Simulation summary

The etch step (*Ge)2SiF2 + HF(g) → (*Ge)SiF3 + *GeH (HF breaking the Si-Ge back bond; once the site has reacted with 1 HF) on (100)-(2×1) Si₀.₅Ge₀.₅ with one H on each dimer atom (reactant-state bonds at one Si centre: r(Si–F) = 1.60/1.60 Å, r(Si–Ge) = 2.37/2.37 Å, cell area = 1.22 nm²) was studied in r2SCAN+rVV10 (remark: this method missed its lab check on barriers; a lower path may exist; one random arrangement of the alloy), where its ΔE‡ relative to the adsorbed state equals 1.37 eV, its relative energy of the transition state, with the separated reactants as zero equals 1.07 eV and its activation energy of the reverse reaction equals 2.23 eV. Mn on Ga's site in wurtzite GaN (P63mc) (charge -1, 5 unpaired electrons, no free-carrier scattering, 1e20 defects/cm³, averaged over directions) was studied in PBEsol (partly with r2SCAN force constants) + T-matrix and Boltzmann transport (remark: the same calculation in r2SCAN missed its lab check on dopants that give free carriers; the defect's scattering is probably a little low; leaves out scattering by the defect's spin or reorientation), where its lattice thermal conductivity at 300 K with defect scattering from force-constant changes only equals 146 W m-1 K-1. Within ωB97X-D3(BJ), the gas-phase oxidative addition Ru(PhEt) + HCl → RuH(PhEt)Cl (PhEt: ethylbenzene) is found to have an internuclear distance R(Cl-H) of the ruptured bond in the reaction product of 2.73 Å, a residual Cl···H Mayer bond order in the product after cleavage of that bond of 0.00, a new Ru–Cl bond length in the product of 2.28 Å, a product Mayer bond order for the newly created Ru–Cl bond of 0.87, a new Ru–H bond length in the product of 1.60 Å and a product Mayer bond order for the newly created Ru–H bond of 0.92. Within r²SCAN, Ni at the Σ9 (114)[1-10] symmetric tilt grain boundary in bcc Mo (substituting for Mo, 4.75 solute atoms per nm²) is found to have a minimum Ni–Mo separation of 2.42 Å, a QTAIM (Bader) atomic charge of the Ni solute of -0.73 e and an increase in normal expansion over the pure, solute-free grain boundary of -0.32 Å. An O atom (bonded to 1 Ga and 2 Zn; 2.78 Å from the defect) at an O vacancy holding two H (charge +2; as one H on metal and a hydroxyl; the missing O was bonded to 2 In and 2 Zn; nearest metals Zn at 1.8 Å, In at 2.1 Å, In at 2.4 Å, Zn at 3.0 Å and Ga at 3.4 Å) in amorphous In-Ga-Zn oxide (In:Ga:Zn = 1:1:2) was studied in HSE06 on r2SCAN geometries (remark: such values missed their lab check; a learned potential made the glass), where its ¹⁷O quadrupolar coupling constant C_Q equals 5.17 MHz. Within r²SCAN, the 11 O atoms (those within 4 Å of the defect) at interstitial H (charge -1; as H on metal; nearest metals Zn at 1.7 Å, Zn at 1.8 Å, Zn at 1.9 Å, Ga at 3.1 Å and Ga at 3.5 Å) in non-crystalline Ga-Zn oxide of metal composition Ga:Zn = 2:1 (remark: not checked against measurements; a learned potential made the glass; usually not the lowest form at this charge; includes a lasting rearrangement of the glass; without the cell's charged background, about 0.2 eV higher per unit of positive charge) is found to have an average O 1s XPS binding-energy shift (initial-state approximation, referenced to the same atoms without the defect) of 0.15 eV. cobalt at the coincidence-lattice interface of rhodium (111) with the titanium-terminated (111) face of TiN (preferred site, area per solute 1.00 nm², surface cell ratio 16:13, relative rotation 13.9°, residual TiN strain -0.4% / -0.4%) was studied in r²SCAN (remark: an idealized interface, with no sites tried inside the TiN), where its nearest Rh neighbor distance of the Co solute equals 2.61 Å, its QTAIM charge of the Co solute equals 0.47 e, its Hirshfeld-partitioned magnetic moment of solute Co equals 2.13 Bohr magnetons and its volume of the Voronoi polyhedron around the Co solute equals 13.4 Å³. the gas-phase reaction MgBr2 → MgBr + Br was studied in PBE0-D3(BJ), where its d(Mg-Br) to the leaving ligand in the reactant equals 2.314 Å, its Wiberg-Mayer bond order to the leaving group (total) equals 0.43, its relaxed bond force constant k_relaxed for the bond that dissociates equals 178 N/m, its Bader fragment charge of the leaving ligand before dissociation equals -0.83 e and its electronic dissociation energy to unrelaxed fragments equals 405 kJ mol⁻¹. polar orthorhombic (Pca21) ZrO₂ (film orientation (111), biaxial strain +1%, domain state: single, tensor axes: 1 = long axis, 3 = P direction from the fluorite reference) was studied in DFT-LDA (remark: not checked against measurements), where its effective piezoelectric coefficient d33,f of a clamped film along the film normal equals -1.31 pm/V. SiPh(OMe)3 adsorbed on amorphous Si3N4 with 4.3 NH2 and 4.3 NH per nm² (adsorbed without dissociation, 0.43/nm²) was studied in r2SCAN+rVV10 (remark: one small patch, and a learned potential made the glass; the surface is metastable, as it has a lower form), where its total Bader charge summed over the adsorbate atoms, net of nuclear charge equals 0.00 e and its vacuum level shift upon adsorption equals -0.16 eV. The reaction Zn(C2H5)2(g) → ZnC2H5* + C2H5* (dissociative adsorption) at the two atoms of one dimer (bare As and bare As) on pristine GaAs(001) c(4×4)β (the block's central dimer, A_cell = 1.28 nm²) was studied in HSE06-D3(BJ)//r2SCAN+rVV10 (remark: r2SCAN+rVV10 missed its lab check on barriers; other bonds change too; the saddle covers only part of the step), where its transition-state energy relative to the adsorbed state equals 1.46 eV and its ΔE‡ measured from the infinitely separated reactants equals 0.68 eV. A C atom (bonded to 3 H and Ga; one of 3 alike) of intact adsorbed GaMe3 on low-cristobalite SiO₂ (101) facet terminated by single silanols at 4.9/nm² (surface concentration Γ = 0.61 nm⁻²) was studied in r2SCAN+rVV10, where its bonded C–H distance equals 1.09 Å, its bonded C–Ga distance equals 1.97 Å and its height along the surface normal, measured from the adsorbate-free slab's topmost heavy atom equals 2.8 Å. Ni_Rh at the (111) intrinsic stacking fault in rhodium (Rh) (Fm3̄m) was studied in RPBE on r2SCAN geometries (remark: not checked against measurements; this method finds another magnetic state), where its segregation energy at the site closest to the fault plane (negative = bound) equals -0.068 eV. CH₃CH_ad → CH₂CH_ad + H_ad on the (010) facet of ScSi terminated by both Sc and Si (axis lengths c < a < b) was studied in RPBE//rev-vdW-DF2 (remark: not checked against measurements), where its ΔE of reaction with adsorbates at infinite separation equals -0.41 eV. LaRhSn (P6̄2m) (relaxed using the r2SCAN functional) was studied in PBEsol + Boltzmann transport with a constant mean free path (remark: the same calculation in r2SCAN missed its lab check), where its 295 K Hall concentration (unsigned, from the mean Hall coefficient) equals 3.91 ×10²² cm⁻³ and its μ_H/λ at 295 K (mean free path λ in nm) equals 0.770 cm2/V·s. Within HSE, F on O's site in amorphous In-Zn oxide (In:Zn = 1:1) (at an O site originally bonded to In at 2.10 Å, In at 2.14 Å, In at 2.17 Å, In at 2.18 Å) (remark: a learned potential made the glass; not checked against measurements; one site in one model) is found to have a reaction energy for filling the oxygen vacancy with ½F₂ (charge state 0 → +1, Fermi level at the CBM, negative if favorable) of -4.35 eV and a reaction energy for filling the oxygen vacancy with ½F₂ (charge state +2 → +1, Fermi level at the CBM, negative if favorable) of -3.71 eV. BaTiO₃ with the perovskite structure (R3m phase, (001) film, biaxial strain of 0%) was studied in DD-PBE0 on r2SCAN+rVV10 geometries (remark: not checked against measurements), where its calculated E_g equals 3.87 eV. A N-on-O substitution (NO) in zinc oxide (ZnO) (global-minimum configuration found for each charge state) was studied in r²SCAN (remark: not checked against measurements), where its relaxation volume in charge state 0 equals 0.2 Å³, its rate of change of formation energy with (001) in-plane biaxial tensile strain at charge 0 equals 6 meV/%, its strain derivative of the defect formation energy for uniaxial stress along [100] (tensile strain positive), charge state 0, minimum over defect orientations equals -18 meV/% and its strain derivative of the defect formation energy for uniaxial stress along [100] (tensile strain positive), charge state 0, maximum over defect orientations equals 11 meV/%. Within r2SCAN+rVV10, the etch step (*Ge)2(*GeH)GeH + HF(g) + H2O(g) → (*Ge)(*GeH)GeHF + *GeH + H2O(g) (HF breaking the Ge-Ge back bond, with H2O as the proton's relay) on H-Ge(100) surface (2×1, 1 H on each dimer atom) (supercell cross-section 1.28 nm²) is found to have a length of the new germanium–fluorine bond in the reaction product of 1.77 Å and a length of the new germanium–hydrogen bond in the reaction product of 1.53 Å. the C + Cr system (two neutral atoms in free space) (energy: CM frame, scattering: classical, potential: repulsive part, state: lowest found) was studied in scalar-relativistic r2SCAN (remark: not checked against measurements), where its diffusion cross section at 100 eV equals 1.83 Å², its diffusion cross section at 300 eV equals 1.07 Å², its diffusion cross section at 1000 eV equals 0.483 Å² and its diffusion cross section at 3000 eV equals 0.194 Å². the elementary step CHCHCCCH₂CHC* + O* → CCHCH₂CCCHC* + OH* on Ir(111) was studied in r2SCAN+rVV10//rev-vdW-DF2 (remark: the same calculation in rev-vdW-DF2 missed its lab check; a much lower path may exist), where its barrier height from the separately adsorbed reactants equals 1.89 eV. A Zn atom (bonded to 3 O; to 4 O without the defect; 2.63 Å from the defect) at an O vacancy holding one H (charge +1; as H on metal; the missing O was bonded to 1 In, 1 Ga and 2 Zn; nearest metals Zn at 1.6 Å, In at 2.2 Å, Zn at 2.6 Å, Ga at 3.1 Å and In at 3.4 Å) in a-InGaZnO₄ (cooling rate 270 K/ps) was studied in LAK on r2SCAN geometries (remark: such values missed their lab check; a learned potential made the glass; includes a lasting rearrangement of the glass), where its ⁶⁷Zn quadrupole coupling C_Q (eQV_zz/h) equals 50.0 MHz. an excess oxygen atom in a-TaC (mean over cells, most stable site half filled in equilibrium with ideal triplet O2 gas) was studied in r²SCAN (remark: not checked against measurements; the glass itself settled at a site, which makes this unsure; a most stable site has a host atom moved to another place, and a lower one may have been missed; a learned potential made the glass), where its log₁₀[p_gas(25 °C)/bar] equals -123.3, its log₁₀[p_gas(100 °C)/bar] equals -96.6 and its log₁₀[p_gas(400 °C)/bar] equals -49.4. the gas-phase dissociative ionization e⁻ + IrO2I2 → IrO2I + I⁺ + 2 e⁻ was studied in PBE0-D3(BJ)//ωB97X-D3(BJ) (remark: not checked against measurements; includes a large, rough spin-orbit shift), where its 0 K thermochemical threshold energy equals 11.10 eV.